Compound, Symmetry, Method, Magnetic polarization J (spin only) [T]
MnPd6Pt intermetallic, Fm-3m, r2SCAN with spin–orbit coupling, 0.65
Zr4Fe5Al intermetallic, P4/mmm, r2SCAN with spin–orbit coupling, 0.19